Simulation summary

1. amorphous Si3N4 film surface with NH2 and NH site densities of 4.3 and 4.3 nm⁻², respectively, tetrakis(tert-butoxo)hafnium adsorbed on a full inhibitor layer of acetic acid (bound by AcOH + NH2* → C2H3O2* + NH3; 4.3 per nm²), less one molecule per cell,, 1.16 nm² supercell: transition-state theory on optB88-vdW//r2SCAN+rVV10 (remark: not checked against measurements; crowded by its periodic images; one patch of a glass that a learned potential made; the slab has a lower form; with estimated vibrations) Arrhenius activation energy of molecular desorption (250 °C) 1.51 eV, log10 of the rate constant of molecular desorption in s⁻¹ (150 °C) 6.7, log10 of the rate constant of molecular desorption in s⁻¹ (250 °C) 10.1, log10 of the rate constant of molecular desorption in s⁻¹ (350 °C) 12.4
2. amorphous Al2O3 surface with an OH density of 7.2 nm⁻², H2O adsorbed on a full inhibitor layer of bis(dimethylamino)dimethylsilane (bound by SiMe2(NMe2)2 + H* → SiC4H12N* + C2H7N; 1.8 per nm²), 1.11 nm² supercell: transition-state theory on HSE06-D3(BJ)//r2SCAN+rVV10 (remark: r2SCAN+rVV10 missed its lab check on layers' densities and losses; one patch of a glass that a learned potential made; the slab has a lower form) Arrhenius activation energy of molecular desorption (250 °C) 0.62 eV, log10 of the rate constant of molecular desorption in s⁻¹ (150 °C) 9.6, log10 of the rate constant of molecular desorption in s⁻¹ (250 °C) 11.0, log10 of the rate constant of molecular desorption in s⁻¹ (350 °C) 11.9, log10 of the rate constant of molecular desorption in s⁻¹ (450 °C) 12.6
3. amorphous HfO2 surface with an OH density of 6.7 nm⁻², HfCl4 adsorbed on a full inhibitor layer of (dimethylamino)trimethylsilane (bound by SiMe3(NMe2) + H* → SiC3H9* + C2H7N; 2.5 per nm²), 1.19 nm² supercell: transition-state theory on HSE06-D3(BJ)//r2SCAN+rVV10 (remark: not checked against measurements; one patch of a glass that a learned potential made; with estimated vibrations) Arrhenius activation energy of molecular desorption (250 °C) 1.50 eV, log10 of the rate constant of molecular desorption in s⁻¹ (150 °C) 1.1, log10 of the rate constant of molecular desorption in s⁻¹ (250 °C) 4.5, log10 of the rate constant of molecular desorption in s⁻¹ (350 °C) 6.8
4. amorphous SiO2 surface with an OH density of 4.1 nm⁻², tricarbonyl(trimethylenemethane)ruthenium adsorbed on a full inhibitor layer of butyltrihydroxysilane (bound by Si(nBu)(OH)3 + H* → SiC4H11O2* + H2O; 2.8 per nm²), 1.45 nm² supercell: transition-state theory on ωB97M-V//r2SCAN+rVV10 (remark: not checked against measurements; one patch of a glass that a learned potential made; the slab has a lower form; with estimated vibrations) Arrhenius activation energy of molecular desorption (250 °C) 0.65 eV, log10 of the rate constant of molecular desorption in s⁻¹ (150 °C) 9.8, log10 of the rate constant of molecular desorption in s⁻¹ (250 °C) 11.3, log10 of the rate constant of molecular desorption in s⁻¹ (350 °C) 12.3
5. Cu2O(100) with 5.6 bridging OH per nm² (a model of copper's native oxide), acetic acid adsorbed, 1.43 nm² cell: transition-state theory on rev-vdW-DF2//r2SCAN+rVV10 (remark: not checked against measurements) Arrhenius activation energy of molecular desorption (250 °C) 0.70 eV, log10 of the rate constant of molecular desorption in s⁻¹ (150 °C) 9.0, log10 of the rate constant of molecular desorption in s⁻¹ (250 °C) 10.6, log10 of the rate constant of molecular desorption in s⁻¹ (350 °C) 11.6, log10 of the rate constant of molecular desorption in s⁻¹ (450 °C) 12.4
6. bare W(110), pinacolborane adsorbed, 1.13 nm² cell: transition-state theory on r2SCAN+rVV10 Arrhenius activation energy of molecular desorption (250 °C) 2.27 eV, log10 of the prefactor of molecular desorption in s⁻¹ (250 °C) 17.7, log10 of the rate constant of molecular desorption in s⁻¹ (150 °C) -9.3, log10 of the rate constant of molecular desorption in s⁻¹ (250 °C) -4.1, log10 of the rate constant of molecular desorption in s⁻¹ (350 °C) -0.6, log10 of the rate constant of molecular desorption in s⁻¹ (450 °C) 1.9
7. bare Ru(0001), (cyclopentadienyl)tris(dimethylamido)hafnium adsorbed on a full inhibitor layer of thiophene (bound by thiophene → C4H4S*; 2.5 per nm²), less one molecule per cell,, 1.57 nm² cell: transition-state theory on optB88-vdW//r2SCAN+rVV10 (remark: not checked against measurements; with estimated vibrations) Arrhenius activation energy of molecular desorption (250 °C) 1.33 eV, log10 of the rate constant of molecular desorption in s⁻¹ (150 °C) 8.0, log10 of the rate constant of molecular desorption in s⁻¹ (250 °C) 11.1, log10 of the rate constant of molecular desorption in s⁻¹ (350 °C) 13.1
8. clean (111) facet of Cu, bis(cyclopentadienyl)ruthenium adsorbed on a full inhibitor layer of aniline (bound by aniline → C6H6N* + ½ H2; 5.4 per nm²), 1.48 nm² supercell: transition-state theory on optB88-vdW//r2SCAN+rVV10 (remark: not checked against measurements; with estimated vibrations) Arrhenius activation energy of molecular desorption (250 °C) 0.46 eV, log10 of the rate constant of molecular desorption in s⁻¹ (150 °C) 10.8, log10 of the rate constant of molecular desorption in s⁻¹ (250 °C) 11.9, log10 of the rate constant of molecular desorption in s⁻¹ (350 °C) 12.6
9. clean (110) facet of Mo, tetraisopropoxohafnium adsorbed, 1.54 nm² supercell: transition-state theory on r2SCAN+rVV10 Arrhenius activation energy of molecular desorption (250 °C) 3.73 eV, log10 of the prefactor of molecular desorption in s⁻¹ (250 °C) 22.6, log10 of the rate constant of molecular desorption in s⁻¹ (150 °C) -21.9, log10 of the rate constant of molecular desorption in s⁻¹ (250 °C) -13.4, log10 of the rate constant of molecular desorption in s⁻¹ (350 °C) -7.6, log10 of the rate constant of molecular desorption in s⁻¹ (450 °C) -3.5
10. amorphous TiO2 surface with an OH density of 4.1 nm⁻², tetrakis(dimethylamido)hafnium adsorbed on a full inhibitor layer of butanethiol (bound by BuSH + OH* → C4H9S* + H2O; 2.7 per nm²), less one molecule per cell,, 1.46 nm² supercell: transition-state theory on HSE06-D3(BJ)//r2SCAN+rVV10 (remark: not checked against measurements; one patch of a glass that a learned potential made; with estimated vibrations) Arrhenius activation energy of molecular desorption (250 °C) 1.92 eV, log10 of the rate constant of molecular desorption in s⁻¹ (150 °C) 0.1, log10 of the rate constant of molecular desorption in s⁻¹ (250 °C) 4.5, log10 of the rate constant of molecular desorption in s⁻¹ (350 °C) 7.4
11. clean (111) facet of Pt, tetrakis(dimethylamido)hafnium adsorbed on a full inhibitor layer of ethanol (bound by EtOH → C2H5O* + ½ H2; 4.2 per nm²), less one molecule per cell,, 1.67 nm² supercell: transition-state theory on optB88-vdW//r2SCAN+rVV10 (remark: not checked against measurements; with estimated vibrations) Arrhenius activation energy of molecular desorption (250 °C) 1.55 eV, log10 of the rate constant of molecular desorption in s⁻¹ (150 °C) 4.5, log10 of the rate constant of molecular desorption in s⁻¹ (250 °C) 8.1, log10 of the rate constant of molecular desorption in s⁻¹ (350 °C) 10.4
12. bare TiN(100) surface, tricarbonyl(2,3-dimethylbutadiene)ruthenium adsorbed on a full inhibitor layer of bis(dimethylamino)dimethylsilane (bound by SiMe2(NMe2)2 → SiC4H12N* + C2H6N*; 1.1 per nm²), 1.78 nm² supercell: transition-state theory on r2SCAN+rVV10 (remark: not checked against measurements; with estimated vibrations) Arrhenius activation energy of molecular desorption (250 °C) 1.08 eV, log10 of the prefactor of molecular desorption in s⁻¹ (250 °C) 20.4, log10 of the rate constant of molecular desorption in s⁻¹ (150 °C) 7.5, log10 of the rate constant of molecular desorption in s⁻¹ (250 °C) 10.0, log10 of the rate constant of molecular desorption in s⁻¹ (350 °C) 11.7